{"compound": "4H-SiC", "system": "diffusion of interstitial Pd, q=0", "method": "RPA+ on r2SCAN's orbitals", "remark": "this method missed its lab check", "migration barrier in the (0 0 1) plane [eV]": 0.87}
{"compound": "polar orthorhombic HfO2", "system": "vacancy-assisted diffusion of substitutional F on O sites, q=+3", "method": "RPA+ on HSE06's orbitals", "remark": "The guest and the vacancy have formal charges of one sign, so they may repel, and be kept together only by the definition; this method missed its lab check", "migration energy along the [0 0 1] direction [eV]": 0.63}